Within PET-OMAD-S (machine-learned potential), Sn3PbSe4 (Pm-3m) is found to have a Voigt–Reuss–Hill shear modulus of 21.84 GPa, a Young's modulus (Voigt–Reuss–Hill average) of 56.97 GPa, a ΔE$_{mix}$ vs. Fm$\bar{3}$m PbSe and Fm$\bar{3}$m SnSe of 3.383 meV atom⁻¹, a Poisson's ratio (Hill) of 0.304, a longitudinal sound speed in the polycrystalline material of 3.380 km s⁻¹ and a transverse sound velocity v$_t$ of the polycrystalline aggregate of 1.793 km s⁻¹. Within PW91, the (101) surface of RuNiSi$_4$ (P4/mmm) (9.6 Å film) is found to have an E$_{vac}$ − E$_F$ of 4.94 eV.